{"formula": "InGaTe2", "sg": "P-6m2", "xc": "SevenNet-l3i5+D3(BJ) (machine-learned potential)", "formation energy [eV per atom]": -0.29}
{"formula": "AuCuV2Se4", "sg": "P-6m2", "xc": "DFT-PBE", "formation energy [eV per atom]": -0.37}
{"formula": "tetralithium silicate (Li4SiO4)", "sg": "Cmcm", "observed": "Li4SiO4 (P21/m): formation enthalpy -552.5 kcal/mol (298 K, crystalline, from the elements)", "xc": "vdW-DF-cx", "remark": "doubtful: it includes the strain energy of another functional's geometry", "formation energy [eV per atom]": -2.44}
{"formula": "FeGa13", "sg": "C2/m", "xc": "DFT-PBEsol", "formation energy [eV per atom]": 0.02}
{"formula": "Sr-åkermanite (Sr2MgSi2O7)", "sg": "P-421m", "observed": "formation enthalpy -921.74 kcal/mol, or -3.3309 eV/atom (298 K)", "xc": "SevenNet-0 (machine-learned potential)", "formation energy [eV per atom]": -3.03}
{"formula": "RuPt2NiSi4", "sg": "Pm", "xc": "revTPSS", "remark": "doubtful: it includes the strain energy of another functional's geometry", "formation energy [eV per atom]": -0.68}
{"formula": "Pb3Zr3In2N2", "sg": "P-4m2", "xc": "DFT (LDA)", "remark": "doubtful: it includes the strain energy of another functional's geometry", "formation energy [eV per atom]": -0.39}
{"formula": "ZrNb3C2N2", "sg": "P-3m1", "case": "P-3m1 order with 12% unlike pairs", "xc": "SevenNet-l3i5 (machine-learned potential)", "formation energy [eV per atom]": -0.89}